Calculated properties

1. α-cristobalite SiO2(101) terminated by 4.9 non-geminal single silanol groups per nm², reaction O-SiMe2(NMe2)* + H → O-SiMe(NMe2)(CH2)* + H2 (hydrogen abstraction by a radical; following O-H* + SiMe2(NMe2)2 → O-SiMe2(NMe2)* + HNMe2; the grafted Si is bonded to one O of the surface), 1.63 nm² supercell: transition-state theory on ωB97M-V//r2SCAN+rVV10 with a CCSD(T) cluster correction (remark: not checked against measurements) base-10 logarithm of the per-site rate (s⁻¹, per free site) of barrier crossing from the gas at 1 Torr and 100 °C -0.4, base-10 logarithm of the per-site rate (s⁻¹, per free site) of barrier crossing from the gas at 1 Torr and 200 °C 0.8, base-10 logarithm of the per-site rate (s⁻¹, per free site) of barrier crossing from the gas at 1 Torr and 300 °C 1.6, base-10 logarithm of the per-site rate (s⁻¹, per free site) of barrier crossing from the gas at 1 Torr and 400 °C 2.2
2. clean (001) surface of silicon with 2×1 periodicity, reaction C2H2(g) → C2H2* (addition to dangling bonds; one C atom bonds to each site) at the two atoms of one dimer (bare Ge and bare Ge), 2.36 nm² supercell: transition-state theory on HSE06-D3(BJ)//r2SCAN+rVV10 (remark: r2SCAN+rVV10 missed its lab check on barriers) base-10 logarithm of the per-site rate (s⁻¹, per free site) of barrier crossing from the gas at 1 Torr and 400 °C 4.9, base-10 logarithm of the per-site rate (s⁻¹, per free site) of barrier crossing from the gas at 1 Torr and 600 °C 4.4, base-10 logarithm of the per-site rate (s⁻¹, per free site) of barrier crossing from the gas at 1 Torr and 800 °C 4.2, base-10 logarithm of the per-site rate (s⁻¹, per free site) of barrier crossing from the gas at 1 Torr and 1000 °C 4.0, log10 of the rate constant in s⁻¹ from the adsorbed state at 400 °C 9.7, log10 of the rate constant in s⁻¹ from the adsorbed state at 600 °C 10.2
3. hydrogen-passivated Si(100)-2×1 surface with one hydrogen atom on each dimer atom, etch step (*Si)2(*SiH)CF + HF(g) → (*Si)(*SiH)CHF + *SiF (HF breaking the C-Si back bond; C in place of the reacting Si atom), cell area 1.18 nm²: transition-state theory on HSE06-D3(BJ)//r2SCAN+rVV10 with a ωB97M-V cluster correction (remark: r2SCAN+rVV10 missed its lab check on barriers) log10 reaction rate (s⁻¹ per free site, from gas, 1 Torr, 25 °C) -22.0, log10 reaction rate (s⁻¹ per free site, from gas, 1 Torr, 250 °C) -11.3, log10 reaction rate (s⁻¹ per free site, from gas, 1 Torr, 600 °C) -5.5, log10 of the rate constant in s⁻¹ for reaction from the adsorbed state at 25 °C -17.9, log10 of the rate constant in s⁻¹ for reaction from the adsorbed state at 250 °C -4.9, log10 of the rate constant in s⁻¹ for reaction from the adsorbed state at 600 °C 2.1
4. H/Ge(111), reaction SiH2Cl2(g) + H* → SiH2Cl* + HCl(g) (exchange with a surface group; the two bonds swap partners) at a surface Ge atom, 1.25 nm² supercell: transition-state theory on HSE06-D3(BJ)//r2SCAN+rVV10 (remark: not checked against measurements) base-10 logarithm of the per-site rate (s⁻¹, per free site) of barrier crossing from the gas at 1 Torr and 300 °C -11.8, base-10 logarithm of the per-site rate (s⁻¹, per free site) of barrier crossing from the gas at 1 Torr and 400 °C -9.7, base-10 logarithm of the per-site rate (s⁻¹, per free site) of barrier crossing from the gas at 1 Torr and 500 °C -8.1, log10 of the rate constant in s⁻¹ from the adsorbed state at 300 °C -3.7, log10 of the rate constant in s⁻¹ from the adsorbed state at 400 °C -1.2, log10 of the rate constant in s⁻¹ from the adsorbed state at 500 °C 0.5